## ordered In₀.₅Ga₀.₅P₀.₅Sb₀.₅ (P3m1, #156), (112̄0) face, 4.2 Å thick film
r²SCAN+D3(BJ) results
ionisation energy: 5.44 eV

## InGa₂Te₂Se (Cm, #8), two-dimensional structure, number of layers: 1
HSE06+D3 results
ionisation energy: 5.50 eV

## Ge₂Si₅ (C2/m, #12), (100) face, H-terminated 15.7 Å slab
hybrid DFT (HSE06) results
ionisation energy: 4.95 eV

## BaBi₂O₆ (Fddd, #70), (010) face, 6.1 Å thick film
HSEsol results
ionisation energy: 7.35 eV

## InAsS3, Ti substituting for As in a sheet, 1 in 4
HSEsol results
remark: doubtful
ionisation energy: 6.43 eV

## CdSnAsSb (R3m), (11-20) surface, 4.4 Å film
MS-PBEl results
ionisation energy: 4.96 eV

## Ca₂SiS₄ (Fddd, #70), (010) face, 11.9 Å thick film
r²SCAN+D3(BJ)-ATM results
ionisation energy: 6.18 eV

## Ag₂SnSSe₂ (Cmc2₁, #36), (010) face, 7.2 Å thick film
DFT (r2SCAN) results
ionisation energy: 5.63 eV

## MgPbSnS3 (P3m1), (11-20) surface, 7.9 Å film
DFT (LDA) results
ionisation energy: 4.91 eV

## Ge₃O₄ (Pbam, #55), (010) face, 12.5 Å thick film
DFT-PBEsol results
ionisation energy: 5.85 eV

## SbAlTe₃ (P1̄, #2), (100) face, 8.1 Å thick film
WC results
ionisation energy: 5.27 eV

## NaO (Cmce, #64), (110) face, 4.3 Å thick film
r²SCAN+D3(BJ)-ATM results
ionisation energy: 3.33 eV